{"compound": "aqueous species Ru(C5H8NO4)(OH)(H2O)3⁺", "system": "octahedral, doublet, ligand bound by 1 amine N and 1 carboxyl O, protonated at carboxyl O; ligand, in any protonation state: L-glutamate", "method": "B3LYP-D4/C-PCM with no outer waters", "d(Ru–O_carboxyl) [Å]": 2.001, "Ru–N_amine bond distance [Å]": 2.061, "ruthenium–hydroxide bond length [Å]": 1.935, "minimum Ru–O(H2O) bond distance [Å]": 2.112, "maximum Ru–O(water) bond length [Å]": 2.162}